At the DFT-r2SCAN level, B3 Mo3 Pt1 in No. 63 shows an average QTAIM atomic volume of Mo of 12.8 Å3, an average QTAIM atomic volume of Pt of 16.5 Å3 and an average QTAIM atomic volume of B of 7.7 Å3.

According to DFT-r2SCAN, Hf1 Ru4 Sn3 in No. 139 has an absorptive part of the interband relative permittivity at 0.5 eV of 33, an absorptive part of the interband relative permittivity at 0.75 eV of 26, an absorptive part of the interband relative permittivity at 1 eV of 17, an absorptive part of the interband relative permittivity at 1.25 eV of 14, an absorptive part of the interband relative permittivity at 1.5 eV of 15 and an absorptive part of the interband relative permittivity at 2 eV of 18.

At the r2SCAN+U level, Nd4Ni3O8 in I4/mmm (remark: 4f levels left out) shows a computed minimum direct band gap of 1.28 eV.

At the DFT-r2SCAN level, Hf2 Sc7 in No. 162 shows a bare plasma frequency ω$_{pl}$ of 2.05 eV, an rms band velocity at the Fermi level of 1.90 ×10⁵ m/s, a product of electrical resistivity ρ and carrier mean free path λ of 24.0 ×10⁻¹⁶ Ω m², a minimum unscreened plasma frequency of 1.75 eV, a maximum plasma energy ħω_p of 2.18 eV and a resistivity × MFP along the best axis of 21.4 ×10⁻¹⁶ Ω m².